formula, system, theory, P–H distance (bond broken in the reaction) [Å], Mayer bond order (MBO) of the P–H bond cleaved during the reaction, d(Rh–P) for the bond formed by the reaction [Å], Mayer bond order of the Rh–P bond formed in the reaction, d(Rh–H) for the bond formed by the reaction [Å], Mayer bond order of the Rh–H bond formed in the reaction
reactant complex of the gas-phase oxidative addition Rh(EtCp) + PH3 → RhH(EtCp)(PH2), triplet state, ωB97X-D3(BJ), 1.41, 0.94, 2.25, 0.87, 3.14, 0.00